r2SCAN+rVV10 run on polar Pca2₁ Hf0.5Zr0.5O2 containing Ba on 3.12% of cation sites together with compensating O-site vacancies on 1.56% of O sites, (111) film at -2% biaxial strain, one quasi-random Zr16Hf15BaO63 cell, single domain, axis 1 the long one and 3 along the polarization as counted from fluorite (remark: not checked against measurements) finished: effective piezoelectric coefficient d33,f of a clamped film along the film normal = -3.84 pm/V